Calculated properties

- bare m-ZrO2(-111) surface, etch step *OH + *OH → *O + H2O(g) (H2O forming from OH and a neighbouring OH; once the site has reacted with 2 HF), 1.33 nm² surface cell: r²SCAN+rVV10 interatomic O-H distance in the activated complex (bond made by the reaction) 1.18 angstrom, O-H separation at the saddle point (bond broken in the reaction) 1.31 angstrom, r‡(O-Zr), shorter of two cleaved bonds 2.24 angstrom, O-Zr interatomic distance at the saddle point, longer of two bonds the reaction breaks 2.69 angstrom, ω_imag at the TS, lower bound on its absolute value 1022 1/cm
- pristine rhodium (111) substrate, Cl atom (in Cl2OW; bonded to W) of reacted WOCl4 (split into Cl2OW (on Rh) and 2 × Cl (on Rh)), adsorption density 1.01 nm⁻²: r²SCAN ΔSCF on r²SCAN+rVV10 geometries (remark: its lab check passed, but had no case like this; other products may be lower) Cl 2p3/2 binding energy (referenced to the Fermi level, calibrated to one measured line) 198.67 eV
- α-cristobalite SiO2(101) surface with 4.9 single silanol groups per nm², band of the antisymmetric deformation of CH3 bonded to O (4 modes per cell) at the reacting site after the step O-Hf(OMe)3* + H2S → O-Hf(OMe)2(SH)* + MeOH (earlier: Hf(OMe)4 monomer binds at O-H and loses OMe as MeOH), cell area 1.6 nm²: r²SCAN+rVV10 (remark: not checked against measurements; the product may have lower forms) IIR per cell (E ⊥ surface) 10 km/mol
- H interstitial in amorphous Sn-Zn-O (Sn:Zn = 1:1), N = 155 atoms, sample 6, EF − E_CBM = 0, with respect to ½H2: HISS (remark: a learned potential made the glass; the activation energy is too high, to judge by measurements on In-Ga-Zn oxides) combined formation (lowest) and long-range migration energy, E_f + Eb, in the +1 charge state 0.41 eV
- amorphous Ga-Zn oxide (Ga:Zn = 2:1), O atom (bonded to 2 Ga and 1 Zn at 1.84 to 1.90 Å), defect-free, quenched sample 4: HSE06 on r²SCAN geometries (remark: such values missed their lab check; a learned potential made the glass) nuclear quadrupole coupling constant C_Q of ¹⁷O 4.12 MHz
- α-AlF3 in R-3c, Bi on Al's site: r²SCAN with HSE06 band edges (remark: spin-orbit coupling matters here, and is left out; the host's gap may be too narrow) (0/+) level relative to the valence band maximum 2.52 eV, (0/+) level's depth below the conduction band minimum 8.00 eV
- h-BN-like Zn0.67Mg0.33O with 12.5% La and 6.25% compensating vacancies on the cation sublattice, constrained to be planar, no applied stress, one SQS realization with cell contents Zn23Mg16La6O48: r²SCAN+rVV10 mean Bader charge on Zn atoms 1.28 e, mean Bader charge on Mg atoms 1.74 e, mean Bader charge on La atoms 2.05 e, mean Bader charge on O atoms -1.45 e
- ZrSi2 in Cmcm, O_i center, lowest-energy site, O coordinated by 1 Si and 1 Zr, O from H2O with H2 as by-product: PBEsol on rescaled r²SCAN geometries (remark: not checked against measurements) solution energy E_sol excluding zero-point energy 1.50 eV, E_sol incl. r2SCAN ZPE 1.29 eV
- amorphous In-Ga-Zn oxide (In:Ga:Zn = 1:4:1), Ga atom (bonded to 5 O; 3.73 Å from the defect) at an O vacancy holding one H (charge -1; as H on metal; the missing O was bonded to 1 In, 1 Ga and 1 Zn; nearest metals Ga at 1.7 Å, In at 2.0 Å, Zn at 2.2 Å, Ga at 3.2 Å and Ga at 3.7 Å): DFT (r2SCAN) (remark: such values missed their lab check; a learned potential made the glass; metals trap two of the electrons, and in HSE06 such forms are almost never as stable as charge +1) ⁷¹Ga QCC (C_Q) 21.7 MHz, asymmetry parameter of the nuclear quadrupole interaction 0.26
- NbN in Fm-3m, one-dimensional strain normal to (111), laterally clamped: DFT (r2SCAN) (remark: in r2SCAN the structure is unstable, or nearly so, even before it's strained) in-plane normal stress along [1-10] at maximum stress (tension positive) 29.0 GPa, normal stress along the in-plane direction transverse to [1-10] at the highest stress (tensile positive, compressive negative) 29.0 GPa, minimum Nb–N distance at maximum stress among atoms that are neighbors in the unstrained crystal 2.66 angstrom, length of the longest original Nb–N bond at the stress maximum 2.66 angstrom
- wurtzite AlN, S_N-V_Al associate, charge 0, spin 1, about Cs symmetry, nucleus: N with 4 Al at 1.89 to 1.90 Å, 2.9 Å from the atom with the most spin, mean of 2 alike, the higher in isotropic coupling's size of 2 such: hybrid DFT (HSE06) l = 1 component of the spin population in the atom's PAW sphere 0.028 electrons
- reaction Ni(acac)2* + H* → Ni(acac)* + Hacac* on Al-terminated Ni2Al3(10-11), Hacac: acetylacetone (enol), acac: acetylacetonate: optB88-vdW//rev-vdW-DF2 (remark: this method puts whole depositions too far uphill) reaction energy with each species adsorbed separately -0.54 eV